According to PBEsol on rescaled r2SCAN geometries, migration of the B interstitial in molybdenum carbide Mo2C [Pbcn] (remark: not checked against measurements) has a migration energy for three-dimensional diffusion excluding zero-point energy of 2.88 eV and a ZPE-corrected 3D migration barrier (ZPE from r2SCAN) of 2.86 eV. At the r2SCAN+rVV10 on rescaled r2SCAN geometries level, migration of the Br interstitial in IrAl intermetallic [Pm-3m] (remark: not checked against measurements; the real crystal is probably full of vacancies, unlike this ideal one; the small cell strains the interstitial, raising its energy; the small cell strains the saddle, raising its energy; the path seems to pass a lower site, so the real barrier is higher) shows a migration energy for three-dimensional diffusion excluding zero-point energy of 1.06 eV and a ZPE-corrected 3D migration barrier (ZPE from r2SCAN) of 1.05 eV. According to r2SCAN+rVV10 on rescaled r2SCAN geometries, migration of the I interstitial in titanium silicide TiSi [Pnma] (stable configuration: substitutional I on the Si sublattice plus the ejected Si atom) (remark: not checked against measurements; the lowest interstitial has a host atom off its site, which may take a high barrier to reach; in the undisturbed crystal it would dissolve less, bind to vacancies much more strongly and perhaps move faster; the small cell strains the interstitial, raising its energy; the small cell strains the saddle, raising its energy) has a migration energy for three-dimensional diffusion excluding zero-point energy of 2.63 eV and a ZPE-corrected 3D migration barrier (ZPE from r2SCAN) of 2.63 eV.